Simulation summary

Task: estimate the r2SCAN meta-GGA result for Nb$_{4}$Ru$_{5}$Zn (#123).
Answer: mean atomic volume 15.3 Å³ per atom

Task: estimate the r2SCAN meta-GGA result for S substituting for O (2-fold site) in In6TeO12 (R-3) (4.17% S).
Answer: lowest photon energy hν with α ≥ 10 μm⁻¹ 3.452 eV, reflectivity R(λ = 589 nm) 14.34 %, n(589 nm) 2.217, k at 589 nm 0.049, n(193 nm) 2.151 and k at 193 nm 0.688